{"formula": "B4N3P", "sg": "Amm2", "case": "neutral vacant B site (VB) (next to 2 N), 64 atoms per supercell", "xc": "HSE06", "calculated widest band gap in the vicinity of the Fermi level [eV]": 1.766, "calculated energy gap between occupied and unoccupied states [eV]": 0.000}
{"formula": "Ti2Al3", "sg": "I4/mmm", "xc": "EAM (force field)", "remark": "doubtful: it relaxed to a cell whose proportions differ from the given one's by over 8%", "average volume per atom [Å³/atom]": 16.5}